DFT results

DFT-r2SCAN gives rhombohedral PtAg3Cu4(11-20) surface (R3m) (5.4 Å thick) a work function of 4.31 eV.